DFT results

Ir7Al3 in C2/m, No. 12 | DFT-r2SCAN | shortest distance from Ir to its first shell of neighbours 2.512 Å | longest distance from Ir to its first shell of neighbours 3.025 Å